gaseous LaCl3(NCMe), name: (acetonitrile)trichlorolanthanum
functional: r2SCAN-D4//ωB97X-D3(BJ)
remark: not checked against measurements
vertical IE: 9.56 eV
adiabatic ionization energy (AIE): 9.13 eV
E(neutral) − E(anion) with both at the neutral equilibrium geometry: 0.46 eV
electron affinity E(optimized neutral) − E(optimized anion): 1.45 eV
vertical electron detachment energy of the anion: 2.91 eV

gaseous RuMeF2, name: difluoro(methyl)ruthenium
functional: CCSD(T)//ωB97X-D3(BJ)
remark: not checked against measurements
vertical IE: 9.75 eV
E(neutral) − E(anion) with both at the neutral equilibrium geometry: 1.80 eV
electron affinity E(optimized neutral) − E(optimized anion): 1.91 eV
vertical electron detachment energy of the anion: 2.01 eV

gaseous Cp, name: cyclopentadienyl radical
functional: B2GP-PLYP-D3(BJ)//ωB97X-D3(BJ)
remark: not checked against measurements
vertical IE: 8.31 eV
E(neutral) − E(anion) with both at the neutral equilibrium geometry: 1.66 eV
vertical electron detachment energy of the anion: 2.02 eV

gaseous GeH3, name: germyl radical
functional: ωB97M-V//ωB97X-D3(BJ)
remark: not checked against measurements
vertical IE: 8.66 eV
adiabatic ionization energy (AIE): 7.90 eV
E(neutral) − E(anion) with both at the neutral equilibrium geometry: 1.01 eV
electron affinity E(optimized neutral) − E(optimized anion): 1.63 eV
vertical electron detachment energy of the anion: 2.13 eV